CoC$_{4}$N$_{2}$H$_{4}$Cl$_{2}$ (No. 65); r2SCAN+rVV10; net magnetic moment μ 0.23 μ_B/atom
enargite-type Cu$_{3}$SbS$_{4}$, Pb$_\text{Cu}$ (site 1 of 2), 1 out of 12; hybrid DFT (HSE06); substitutional energy 1.31 eV